First-principles data

| formula | space group | case | method | result |
|---|---|---|---|---|
| (011) orthorhombic intermetallic AuGa surface | #62 | terminated by Ga over Au | DFT-r2SCAN | tensile surface stress τ averaged over in-plane directions 0.3 N/m |
| monoclinic F2Ge2Ho3LiO8 | #15 | Zr dopant on a Ho site, Wyck. 8f, x/a = 0.12, y/b = 0.29, z/c = 0.15 | r2SCAN with HSE06 band edges | non-4f unpaired-electron count for net charge +1 0.00; non-4f unpaired-electron count for net charge 0 1 |